DFT results

* a-SiO2 (4.1 OH/nm²), reaction O-H* + MoO2Cl2 → O-MoO2Cl* + HCl at a full inhibitor layer of 1,2,4-triazole (bound by triazole + OH* → C2H2N3* + H2O; 3.4 per nm²), 1.45 nm² supercell: r2SCAN+rVV10 (remark: one patch of a glass that a learned potential made; the slab has a lower form) reacting H-Cl distance at the transition state 1.42 Å, reacting Mo-O distance at the transition state 2.19 Å, reacting O-H distance at the transition state 1.44 Å, reacting Mo-Cl distance at the transition state 2.67 Å